First-principles data

crystal; space group; system; method; calculated widest band gap in the vicinity of the Fermi level [eV]; calculated HOMO-LUMO gap [eV]; lab value
Sr2YAsO6; R-3; -; HSE12s; 6.135; 6.135; -
silicon(IV) oxide; P6322; -; DSH; 10.72; 10.72; SiO2 (phase not stated): band gap = 9.0 eV (indirect)
Ba1 Cl1 O3 V1; Pnma; S-for-O substitution (2-fold site), 1/24 substitution; DFT (LDA); 1.511; 1.511; -
Cd6 S5 Se1; C222; neutral Se antisite on the S site (site 2 of 3), 24-atom host supercell; M06-SX; 2.004; 2.004; -
BaSiSe3; C2/m; Ga substituting for Si, 1 in 8; hybrid DFT (HSE06); 2.939; 0.000; -
Al5 Ga2 Sb7; I-4m2; -; DFT (r2SCAN); 1.090; 1.090; -
B1 C3 K2 N3; Fdd2; Se-for-N substitution (4-fold site), 1/12 substitution; DFT (LDA); 0.746; 0.746; -
hexagonal LaH3O3; -; neutral H self-interstitial, 28-atom host supercell; WC; 2.901; 0.130; -